Task: estimate the DFT (r2SCAN) result for tetragonal BiPr₃O₄Br₄(103) surface [P4mm, no. 99].
Answer: surface energy per unit area 0.5 J/m^2

Q: What does DFT (r2SCAN) give for the (100) surface of Y2MgGe2 [P4/mbm]?
A: The surface energy per unit area is 1.3 J/m^2.

Task: estimate the DFT (r2SCAN) result for monoclinic Al₃LaCaO₇(10-1) surface [P2₁, no. 4].
Answer: surface energy per unit area 1.1 J/m^2

Q: What does DFT (r2SCAN) give for the (100) surface of Ag16ScB15Se32 [I-4]?
A: The surface energy per unit area is 0.6 J/m^2.

Q: What does r²SCAN+rVV10 give for the (001) surface of TiMoB2 [Amm2]?
A: The surface energy per unit area is 3.8 J/m^2.

Q: What does r²SCAN+rVV10 give for zincblende indium(III) arsenide(331) surface [F-43m, no. 216]?
A: The surface energy per unit area is 0.9 J/m^2.
In experiments on InAs (F-43m), the surface energy is 0.43 J/m² (single crystal, (110) face, indentation).

Q: What does DFT (r2SCAN) give for orthorhombic Ag₅IrSc₆(111) surface [Cmmm, no. 65]?
A: The surface energy per unit area is 1.3 J/m^2.

Task: estimate the DFT (r2SCAN) result for cubic ZnTb₁₆P₁₅(100) surface [Im-3m, no. 229].
Answer: surface energy per unit area 0.8 J/m^2

Task: estimate the r²SCAN+rVV10 result for orthorhombic PtZr₃C(010) surface [Pnma, no. 62].
Answer: surface energy per unit area 2.4 J/m^2

Q: What does DFT (PBEsol) give for monoclinic RuTa₁₁Si₂₄(130) surface [C2, no. 5]?
A: The surface energy per unit area is 2.4 J/m^2.

Task: estimate the DFT (r2SCAN) result for cubic Au₃₂SeS₁₅(221) surface [P-43m, no. 215] (remark: perhaps lowered by a distortion).
Answer: surface energy per unit area 0.5 J/m^2

Q: What does DFT (r2SCAN) give for monoclinic Ga₂Ba₆O(11-1) surface [P2₁/c, no. 14]?
A: The surface energy per unit area is 0.4 J/m^2.